DFT results

an adlayer of atomic W on Si-terminated tetragonal WSi2(112) (1.24 nm² cell) was studied in optB88-vdW//rev-vdW-DF2 (remark: not checked against measurements; the surface itself rearranges; lies above a mixture of thinner and denser layers in rev-vdW-DF2; may be far too high, as forms that rebuild the surface were set aside), where its mean formation energy per adsorbate (9.6 per nm², against W(s)) equals 0.95 eV.
Within RPBE//rev-vdW-DF2, an adlayer of CN on Co/Si-terminated CoSi2(110) (1.21 nm² cell) (remark: not checked against measurements) is found to have a mean formation energy per adsorbate (0.8 per nm², against CH4(g), NH3(g) and H2(g)) of 2.98 eV, a mean formation energy per adsorbate (3.3 per nm², against CH4(g), NH3(g) and H2(g)) of 3.02 eV, a mean formation energy per adsorbate (4.9 per nm², against CH4(g), NH3(g) and H2(g)) of 2.96 eV, a mean formation energy per adsorbate (6.6 per nm², against CH4(g), NH3(g) and H2(g)) of 3.11 eV, a mean formation energy per adsorbate (8.2 per nm², against CH4(g), NH3(g) and H2(g)) of 3.23 eV and a mean formation energy per adsorbate (9.9 per nm², against CH4(g), NH3(g) and H2(g)) of 3.36 eV.
Within RPBE//rev-vdW-DF2, atomic platinum on the Si-terminated (011) face of PtSi (axes b < a < c) (lateral cell area: 1.58 nm²) (remark: not checked against measurements; the surface itself rearranges; lies above a mixture of thinner and denser layers in rev-vdW-DF2; may be far too high, as forms that rebuild the surface were set aside) is found to have a mean formation energy per adsorbate (7.6 per nm², against Pt(s)) of -0.06 eV and a mean formation energy per adsorbate (10.1 per nm², against Pt(s)) of -0.13 eV.
an adlayer of atomic Cl on Sc/Si-terminated ScSi(010) (axes c < a < b) (1.16 nm² cell) was studied in r2SCAN+rVV10//rev-vdW-DF2 (remark: not checked against measurements; the surface itself rearranges; the program warned about an electronic state), where its mean formation energy per adsorbate (8.6 per nm², against Cl2(g)) equals -2.97 eV and its mean formation energy per adsorbate (10.3 per nm², against Cl2(g)) equals -2.74 eV.
an adlayer of atomic I on Si-terminated Mo3Si(110) (1.35 nm² cell) was studied in RPBE//rev-vdW-DF2 (remark: not checked against measurements), where its mean formation energy per adsorbate (7.4 per nm², against I2(g)) equals -0.70 eV.
Within r2SCAN+rVV10//rev-vdW-DF2, an adsorption layer of CHC on the (210) facet of TiSi (silicon termination, cell edges b < c < a) (lateral cell area: 0.97 nm²) (remark: not checked against measurements) is found to have a mean formation energy per adsorbate (1.0 per nm², against CH4(g) and H2(g)) of 3.11 eV, a mean formation energy per adsorbate (2.1 per nm², against CH4(g) and H2(g)) of 3.11 eV, a mean formation energy per adsorbate (3.1 per nm², against CH4(g) and H2(g)) of 3.10 eV and a mean formation energy per adsorbate (4.1 per nm², against CH4(g) and H2(g)) of 3.11 eV.
adsorbed CH on Si-terminated IrSi(011), with lattice axes ordered b < a < c (lateral cell area: 1.57 nm²) was studied in optB88-vdW//rev-vdW-DF2 (remark: not checked against measurements; the surface itself rearranges), where its mean formation energy per adsorbate (7.6 per nm², against CH4(g) and H2(g)) equals 1.70 eV, its mean formation energy per adsorbate (10.2 per nm², against CH4(g) and H2(g)) equals 1.81 eV, its mean formation energy per adsorbate (10.8 per nm², against CH4(g) and H2(g)) equals 1.89 eV, its mean formation energy per adsorbate (11.4 per nm², against CH4(g) and H2(g)) equals 1.95 eV, its mean formation energy per adsorbate (12.1 per nm², against CH4(g) and H2(g)) equals 1.99 eV and its mean formation energy per adsorbate (12.7 per nm², against CH4(g) and H2(g)) equals 2.08 eV.
N-covered Ni(111) surface (atomic N adlayer) (lateral cell area: 0.85 nm²) was studied in rev-vdW-DF2 (remark: not checked against measurements; at best metastable in rev-vdW-DF2; lies above a mixture of thinner and denser layers in rev-vdW-DF2; may be far too high, as forms that rebuild the surface were set aside), where its mean formation energy per adsorbate (13.0 per nm², against N2(g)) equals 0.40 eV.
an overlayer of H atoms on C49-TiSi2(021) (Si termination, a < c < b) (lateral cell area: 1.36 nm²) was studied in r2SCAN+rVV10//rev-vdW-DF2 (remark: not checked against measurements; the surface itself rearranges), where its mean formation energy per adsorbate (22.1 per nm², against H2(g)) equals -0.15 eV and its mean formation energy per adsorbate (23.6 per nm², against H2(g)) equals -0.12 eV.
Within optB88-vdW//rev-vdW-DF2, an adlayer of Me-amd on Al/Sc-terminated Al3Sc(111) (1.16 nm² cell, Me-amd: N,N'-dimethylacetamidinate) (remark: not checked against measurements) is found to have a mean formation energy per adsorbate (0.9 per nm², against CH4(g), NH3(g) and H2(g)) of 2.54 eV, a mean formation energy per adsorbate (1.7 per nm², against CH4(g), NH3(g) and H2(g)) of 2.50 eV, a mean formation energy per adsorbate (2.6 per nm², against CH4(g), NH3(g) and H2(g)) of 2.53 eV and a mean formation energy per adsorbate (3.4 per nm², against CH4(g), NH3(g) and H2(g)) of 2.85 eV.
Within r2SCAN+rVV10//rev-vdW-DF2, NH2 adsorbed on Al-terminated θ-CuAl2(001) (lateral cell area: 1.46 nm²) (remark: not checked against measurements; the surface itself rearranges; at best metastable in rev-vdW-DF2; may be far too high, as forms that rebuild the surface were set aside) is found to have a mean formation energy per adsorbate (14.4 per nm², against NH3(g) and H2(g)) of -0.69 eV.
an overlayer of CH3C on Si-terminated Mo5Si3(110) (lateral cell area: 1.01 nm²) was studied in optB88-vdW//rev-vdW-DF2 (remark: not checked against measurements), where its mean formation energy per adsorbate (1.0 per nm², against CH4(g) and H2(g)) equals 1.36 eV, its mean formation energy per adsorbate (3.0 per nm², against CH4(g) and H2(g)) equals 1.33 eV, its mean formation energy per adsorbate (4.0 per nm², against CH4(g) and H2(g)) equals 1.43 eV, its mean formation energy per adsorbate (6.0 per nm², against CH4(g) and H2(g)) equals 1.54 eV, its mean formation energy per adsorbate (7.0 per nm², against CH4(g) and H2(g)) equals 1.65 eV and its mean formation energy per adsorbate (8.0 per nm², against CH4(g) and H2(g)) equals 1.76 eV.
Within rev-vdW-DF2, an adlayer of dmpd on Ru(10-11) (0.93 nm² cell, dmpd: 2,4-dimethylpentadienyl) (remark: not checked against measurements; a forced packing, past saturation) is found to have a mean formation energy per adsorbate (3.2 per nm², against CH4(g) and H2(g)) of 5.35 eV.
atomic I adlayer on Al/Ir-terminated IrAl(110) (lateral cell area: 1.02 nm²) was studied in optB88-vdW//rev-vdW-DF2 (remark: not checked against measurements), where its mean formation energy per adsorbate (1.0 per nm², against I2(g)) equals -1.74 eV, its mean formation energy per adsorbate (2.0 per nm², against I2(g)) equals -1.81 eV, its mean formation energy per adsorbate (2.9 per nm², against I2(g)) equals -1.81 eV, its mean formation energy per adsorbate (3.9 per nm², against I2(g)) equals -1.85 eV, its mean formation energy per adsorbate (4.9 per nm², against I2(g)) equals -1.71 eV and its mean formation energy per adsorbate (5.9 per nm², against I2(g)) equals -1.63 eV.
Within r2SCAN+rVV10//rev-vdW-DF2, a layer of adsorbed OH on the Al-terminated γ-TiAl(110) slab (lateral cell area: 1.37 nm²) (remark: not checked against measurements; the slab's lower magnetic state isn't used) is found to have a mean formation energy per adsorbate (0.7 per nm², against H2O(g) and H2(g)) of -1.33 eV, a mean formation energy per adsorbate (2.2 per nm², against H2O(g) and H2(g)) of -1.53 eV, a mean formation energy per adsorbate (8.8 per nm², against H2O(g) and H2(g)) of -1.55 eV, a mean formation energy per adsorbate (11.0 per nm², against H2O(g) and H2(g)) of -1.56 eV and a mean formation energy per adsorbate (13.1 per nm², against H2O(g) and H2(g)) of -1.55 eV.
an adlayer of atomic O on Cu(111) (0.9 nm² cell) was studied in RPBE//rev-vdW-DF2 (remark: the surface itself rearranges; at best metastable in rev-vdW-DF2; lies above a mixture of thinner and denser layers in rev-vdW-DF2; may be far too high, as forms that rebuild the surface were set aside), where its mean formation energy per adsorbate (11.1 per nm², against O2(g)) equals -0.70 eV.